DFT results

DFT (r2SCAN) predicts that Y2AlSi3 (space group Fmmm) has a reflectance at 450 nm of 55 %, a reflectance at 550 nm of 64 %, a reflectance at 633 nm of 65 % and a reflectance at 650 nm of 64 %.